Simulation summary

Calculations on a Si dangling bond with three C neighbors and an added H atom near the 4H-SiC(1-100)/SiO2 interface (interface 1, 0.3 Å inside the 4H-SiC) with r2SCAN (remark: one site in one model; shallow levels aren't counted; a lower structure may be missing) yield a stable charge across the gap of 4H-SiC of 0.00 e.